Simulation summary

AgCuAl2S4 in I-42m, (100) surface, 5.3 Å film | HSE06 | calculated energy band gap: 1.87 eV
Cs2As3 in No. 69 | PBE0 | calculated energy band gap: 1.65 eV
ThAsS(100) slab in No. 129, t_film = 9.9 Å | PBEsol | calculated energy band gap: 0.00 eV
Cu8As in No. 139 | SCAN+rVV10 | calculated energy band gap: 0.00 eV
KGa in Pnma, (010) surface, 8.9 Å film | HSE06 (remark: doubtful: the gap is so narrow that the bands may be crossed or inverted) | calculated energy band gap: 0.11 eV
TiRu2Ni3Al4, (110)-oriented slab, roughly 8 angstroms thick | HSE06 | calculated energy band gap: 0.00 eV
Cu2ZnGa2Se2S3 in Cm | HSE06 | calculated energy band gap: 1.32 eV
VFeMnGeN in No. 69 | PBEsol+DMFT | calculated energy band gap: 0.00 eV
Sc5RhAu4 in No. 123 | HSE06 | calculated energy band gap: 0.00 eV
P2Se3 in No. 12 | TASK | calculated energy band gap: 0.80 eV
ZnCd4Se2S3 in No. 5 | MN12-SX | calculated energy band gap: 1.83 eV
V2Au3(110) slab in No. 129, t_film = 4.6 Å | PBEsol (remark: not the ground state) | calculated energy band gap: 0.00 eV
BaPt2As in No. 70 | r2SCAN+D3(BJ) | calculated energy band gap: 0.00 eV
SnSi2Ge3(010) slab in No. 36, H-passivated thin film, t = 10.5 Å | WC (remark: doubtful: the gap is so narrow that the bands may be crossed or inverted) | calculated energy band gap: 0.08 eV
AgNbSe3(100) slab in No. 63, t_film = 6.9 Å | PBEsol | calculated energy band gap: 0.26 eV
MgRhSb(110) slab in No. 216, t_film = 10.9 Å | HSE06 | calculated energy band gap: 0.00 eV
Ag5SF4 in No. 87 | PBEsol | calculated energy band gap: 0.00 eV
BaCoO3 in No. 63 | PBEsol | calculated energy band gap: 0.00 eV
Hf2NiC in No. 63 | HISS | calculated energy band gap: 0.00 eV
Rh3GeBi2 in No. 36 | HSE06 | calculated energy band gap: 0.00 eV
ZrTa8Nb2, (001)-oriented slab, about 7 Å thick, orientation given in the ordered crystal's axes, with hafnium in place of the outermost tantalum | PBEsol | calculated energy band gap: 0.00 eV
CaPtGa(11-20) slab in No. 187, t_film = 6.4 Å | HISS | calculated energy band gap: 0.00 eV
Ti3Au5(110) slab in No. 123, t_film = 4.8 Å | HSE06 | calculated energy band gap: 0.00 eV
Ta3Ru in P4/mmm | mBEEF | calculated energy band gap: 0.00 eV
TaWS2Se2 in Cm | TM | calculated energy band gap: 0.00 eV
MgPbSnS3 in P3m1, (11-20) surface, 7.9 Å film | HSE06 | calculated energy band gap: 1.98 eV
LiAl2Pt3Pd6 in C2/m | PBEsol | calculated energy band gap: 0.00 eV
Ti4Mo3, (10-11) film, about 11 Å thick ({433} on the underlying cubic axes), with Ta for the outermost Ti | HSE06 | calculated energy band gap: 0.00 eV
Bi2GeO5 in No. 36 | PBEsol | calculated energy band gap: 2.29 eV; vs measured: Bi2GeO5 (orthorhombic, Cmc21): optical gap 3.35 eV (powder, nanostructure, from absorption edge near 370 nm, nanosheet microflowers, UV-vis diffuse reflectance)
Ti3MoAl2(11-20) slab in No. 164, t_film = 8.9 Å | LDA | calculated energy band gap: 0.00 eV
Hg2STe(110) slab in No. 122, t_film = 8.8 Å | HSE06 | calculated energy band gap: 1.45 eV
TiRuIrAl, (110)-oriented slab, ~11 Å thick, outermost Al replaced by Tl | HSE06 | calculated energy band gap: 0.00 eV